Computed values

Task: estimate the sX-LDA result for PtS6SnTi in #163 (same cell size and shape as HfSnPtS6).
Answer: computed E_gap 1.22 eV

Q: What does DFT-PBEsol give for BCFeHf in #129 (+1.5% biaxial strain parallel to (001)) (remark: not the ground state)?
A: The volume per atom is 10.5 Å³/atom.

Q: What does LAK give for HfO14Si3Y4 in #166?
A: The computed Eg (direct) is 5.251 eV.

Q: What does DFT-r2SCAN give for AgMoPd4 in #47?
A: The longest center-to-vertex distance in the Mo coordination polyhedron is 2.771 Å.